First-principles data

With PBEsol, we obtain for Al3BiAs2O12 (space group C2) a mean electron mass of 1.89 m_e.
With PBE, we obtain for a two-dimensional structure of ReMoO6 (remark: doubtful) a work function of 6.06 eV.
Calculations on SrYCoO4 (space group Cmcm) (Amm2 site ordering, fraction of unlike pairs = 78%) with PBEsol yield a density of states within about 0.4 eV of the Fermi level of 0.373 states/eV per atom and an energy relative to the I4mm order of 43.57 meV/atom.
With MACE-MPA-0 (machine-learned potential), we obtain for GeSiO4 (space group Cmmm) (lattice fixed to that of ZrSiO4) a shear modulus (Hill average) of 83.18 GPa and a Young's modulus (Hill average) of 179.4 GPa.
With rVV10, we obtain for Pt3Li (space group Pm-3m) (remark: doubtful) a mean Fermi velocity of 4.731 10⁵ m/s.
With PET-OMat-S+D3(BJ) (machine-learned potential), we obtain for In3GaSe2S2 (space group P3m1) an elastic constant C44 of 8.58 GPa and a Poisson's ratio (Hill average) of 0.279.
With LDA, we obtain for CdCrSe2 (space group R3m) an energy of formation of -0.15 eV/atom.
Calculations on Ca2Mn2N (space group P4/mmm) (-0.5% isotropic strain within the (001) plane) with r2SCAN+rVV10 yield a net moment of 0.00 μB/atom.
With rev-vdW-DF2, we obtain for Pb3ZrSn2O9 (space group P4mm) (remark: doubtful) a calculated band gap of 1.76 eV.
With PBE+D3(BJ), we obtain for MgZn4O5 (space group R3m) a mean electron mass of 0.17 m_e.
With MACE-MPA-0 (machine-learned potential), we obtain for ScZnInO4 (space group R3m) a volume of 13.1 Å³/atom.
Calculations on In8P3As5 (space group Pm) (-2% isotropic strain within the (001) plane) with HSE06 yield a calculated smallest direct gap of 0.778 eV.
With LDA, we obtain for GaAlNSb (space group P3m1) (remark: doubtful) a mean Fermi velocity of 8.009 10⁵ m/s.
Calculations on Au2NiAg (space group F-43m) with LDA yield a volume of 15.0 Å³/atom.
Calculations on Pt2AgNiSi4 (space group Pm) with PBEsol (remark: doubtful: it includes the strain energy of another functional's geometry) yield an energy of formation of -0.42 eV/atom.
With WC, we obtain for ScInZr2N4 (space group Cmmm) a density of states within about 0.2 eV of the Fermi level of 0.238 states/eV per atom.
Calculations on TaNb2VO10 (space group Pm) (at p = 8 GPa) with PBE+U yield a mean electron mass of 1.46 m_e.
Calculations on PbZnSSe (space group R3m) with SevenNet-l3i5 (machine-learned potential) (remark: doubtful: it relaxed to a cell whose proportions differ from the given one's by over 8%) yield a volume of 25.6 Å³/atom.
Calculations on In2Ga4As5Sb (space group P3m1) (+1% uniaxial strain along [11-20]) with r²SCAN yield an energy relative to the unstrained cell of 0.687 meV/atom and a uniaxial stress, positive in tension of 0.904 GPa.
Calculations on Ge2ZrSiO6 (space group Amm2) with MS2 yield a calculated smallest direct gap of 3.248 eV.
Calculations on RhCu (space group P-6m2) with LDA yield a lowest optical phonon at the zone centre (negative if imaginary) of 109.7 cm⁻¹.
Calculations on a sheet of GaS (+1.2% biaxial strain in its plane) with RPBE yield an energy relative to the unstrained cell of 1.996 meV/atom and a mean in-plane stress, positive in tension of 1.038 N/m.
Calculations on Cd5SnS2Se4 (space group P3m1) with PBEsol yield a volume of 28.2 Å³/atom.
Calculations on ScInBN3 (space group P3m1) with LDA yield a volume of 9.6 Å³/atom.